First-principles data

r2SCAN+rVV10 gives the reaction Al(CH3)* + F* + Al(CH3)3(g) → Al(CH3)2* + AlF(CH3)2(g) at the added Al atom (originally bonded to 5 F) on α-AlF₃(011̄2) with an added AlF₃ monomer (1.92 nm^2 surface supercell) (remark: not checked against measurements) a ligand-uptake reaction energy of 0.34 eV. r2SCAN+rVV10 predicts that the reaction Al(HCOO)* + HCOOH(g) → Al(HCOO)2* + H* (on O) at a top Al atom (originally bonded to 3 O) on unmodified α-Al₂O₃(0001) surface (1.37 nm^2 surface supercell) (remark: not checked against measurements) has a ligand-uptake reaction energy of -3.55 eV. RPBE//r2SCAN+rVV10 gives the reaction In(OCH3)* + CH3OH(g) → In(OCH3)2* + H* (on O) at a top In atom (originally bonded to 5 O) on bare bixbyite In2O3(111) (1.78 nm² cell) (remark: not checked against measurements; a state may be metastable) a ligand-uptake reaction energy of -0.87 eV. r2SCAN+rVV10 gives the reaction Hf* + CF3COOH(g) → Hf(CF3COO)* + H* (on O) at a top Hf atom (originally bonded to 6 O) on clean monoclinic HfO₂(1̄11) surface (1.31 nm^2 surface supercell) (remark: not checked against measurements) a ligand-uptake reaction energy of -3.07 eV. RPBE//r2SCAN+rVV10 predicts that the reaction Si* + F* + CH3SH(g) → Si(SCH3)* + HF(g) at a top Si atom (originally bonded to 3 O and 1 F) on low-cristobalite SiO₂(101) with 4.9 F per nm² (1.63 nm^2 surface supercell) (remark: not checked against measurements) has a ligand-uptake reaction energy of 0.96 eV. HSE06-D3(BJ)//r2SCAN+rVV10 gives the reaction Zn* + NMe3(g) → Zn(NMe3)* at a top Zn atom (originally bonded to 4 F and 1 O) on fluorinated ZnO(101̄0) in the wurtzite structure, 11.9×10¹⁴ F/cm² (1.34 nm^2 surface supercell) (remark: not checked against measurements; a state may be metastable; the surface is metastable, as it has a lower form) a ligand-uptake reaction energy of -1.09 eV. r2SCAN+rVV10 gives the reaction Mg(CF3COO)* + Cl* + CF3COOH(g) → Mg(CF3COO)2* + HCl(g) at a top Mg atom (originally bonded to 5 Cl) on MgCl₂(101̄4) (1.56 nm^2 surface supercell) (remark: not checked against measurements) a ligand-uptake reaction energy of -0.18 eV. RPBE//r2SCAN+rVV10 gives the reaction Zr* + F* + C2H6(g) → Zr(C2H5)* + HF(g) at the added Zr atom (originally bonded to 6 F) on β-ZrF₄(100) bearing one additional ZrF₄ unit (1.54 nm^2 surface supercell) (remark: not checked against measurements) a ligand-uptake reaction energy of 2.32 eV. RPBE//r2SCAN+rVV10 gives the reaction Hf(CH3)* + F* + CH4(g) → Hf(CH3)2* + HF(g) at a top Hf atom (originally bonded to 6 F) on glassy HfF₄ (1.39 nm^2 surface supercell) (remark: not checked against measurements; one site of one small amorphous model) a ligand-uptake reaction energy of 2.26 eV. rev-vdW-DF2//r2SCAN+rVV10 gives the reaction Hf(OCH3)2* + F* + Si(CH3)3(OCH3)(g) → Hf(OCH3)3* + SiF(CH3)3(g) at a top Hf atom (originally bonded to 6 F) on HfF₄(100) (1.52 nm^2 surface supercell) (remark: not checked against measurements; a state may be metastable) a ligand-uptake reaction energy of -0.07 eV. RPBE//r2SCAN+rVV10 gives the reaction Ga* + F* + Hacac(g) → Ga(acac)* + HF(g) at a top Ga atom (originally bonded to 6 F) on sixfold-coordinated site on GaF₃(011̄2) (2.01 nm^2 surface supercell) (remark: not checked against measurements) a ligand-uptake reaction energy of -0.17 eV. ωB97M-V//r2SCAN+rVV10 gives the reaction Zr(NH3)* + NH3(g) → Zr(NH3)2* at a top Zr atom (originally bonded to already come out onto the surface, 6.4 Å from its site, and has 6 F) on fluorinated m-ZrO₂(1̄11) with 18.0 F/nm² (1.33 nm² supercell with the surface rebuilt) (remark: not checked against measurements; includes a rearrangement of the surface; the surface has many rebuilt forms, and lower ones may exist; the surface is metastable, as it has a lower form) a ligand-uptake reaction energy of -1.50 eV. RPBE//r2SCAN+rVV10 predicts that the reaction Co* + Cl* + HNMe2(g) → Co(NMe2)* + HCl(g) at a top Co atom (originally bonded to 5 Cl) on CoCl2(10-14) (1.49 nm² cell) (remark: not checked against measurements) has a ligand-uptake reaction energy of 0.92 eV. RPBE//r2SCAN+rVV10 predicts that the reaction Y(hfac)* + Hhfac(g) → Y(hfac)2* + H* (on O) at a top Y atom (originally bonded to 5 O) on bare bixbyite Y2O3(111) (1.94 nm² cell) (remark: not checked against measurements; a state may be metastable) has a ligand-uptake reaction energy of -0.96 eV. r2SCAN+rVV10 predicts that the reaction Ga* + F* + C2H6(g) → Ga(C2H5)* + HF(g) at a top Ga atom (originally bonded to 3 F and 2 O) on fluorinated β-Ga2O3(010), with 11.6 F per nm² (1.37 nm² cell) (remark: not checked against measurements; the surface is metastable, as it has a lower form) has a ligand-uptake reaction energy of 1.04 eV. HSE06-D3(BJ)//r2SCAN+rVV10 predicts that the reaction La* + F* + H2(g) → LaH* + HF(g) at a top La atom (originally bonded to 9 F) on LaF3(0001) (1.33 nm² cell) (remark: not checked against measurements) has a ligand-uptake reaction energy of 2.00 eV. rev-vdW-DF2//r2SCAN+rVV10 predicts that the reaction ZnBr* + F* + HBr(g) → ZnBr2* + HF(g) at a top Zn atom (originally bonded to 5 F) on ZnF₂(110) (1.65 nm^2 surface supercell) (remark: not checked against measurements) has a ligand-uptake reaction energy of -0.30 eV. ωB97M-V//r2SCAN+rVV10 predicts that the reaction SnH* + F* + H2(g) → SnH2* + HF(g) at a top Sn atom (originally bonded to 5 O and 1 F) on SnO₂(110) (rutile, fluorinated, F coverage 9.3 nm⁻²) (1.29 nm^2 surface supercell) (remark: not checked against measurements; a state may be metastable; sensitive to the slab's thickness) has a ligand-uptake reaction energy of 2.57 eV. r2SCAN+rVV10 gives the reaction Cr* + HCOOH(g) → Cr(HCOO)* + H* (on O) at a top Cr atom (originally bonded to 5 O) on pristine Cr₂O₃(011̄2) surface (1.32 nm^2 surface supercell) (remark: not checked against measurements) a ligand-uptake reaction energy of -2.68 eV. r2SCAN+rVV10 predicts that the reaction Ti* + HCOOH(g) → Ti(HCOO)* + H* (on O) at a top Ti atom (originally bonded to 5 O) on bare rutile TiO2(110) (1.15 nm² cell) (remark: not checked against measurements; sensitive to the slab's thickness) has a ligand-uptake reaction energy of -2.21 eV. r2SCAN+rVV10 predicts that the reaction Ni* + CH3COOH(g) → Ni(CH3COO)* + H* (on O) at a top Ni atom (originally bonded to 5 O) on pristine NiO(100) surface (1.38 nm^2 surface supercell) (remark: not checked against measurements) has a ligand-uptake reaction energy of -1.45 eV. r2SCAN+rVV10 predicts that the reaction Ag* + SMe2(g) → Ag(SMe2)* at a top Ag atom (originally bonded to 4 Cl) on AgCl(100) (1.81 nm^2 surface supercell) (remark: not checked against measurements; the whole slab distorted, so it may not be the real surface) has a ligand-uptake reaction energy of -0.94 eV. RPBE//r2SCAN+rVV10 predicts that the reaction In(C2H5)2* + F* + Zn(C2H5)2(g) → In(C2H5)3* + ZnF(C2H5)(g) at a top In atom (originally bonded to 6 F) on InF3(01-12) (1.17 nm² cell) (remark: not checked against measurements; a ligand is more a radical than an anion; a state may be metastable; electrons also move or pair; its electronic state is in doubt) has a ligand-uptake reaction energy of 1.62 eV.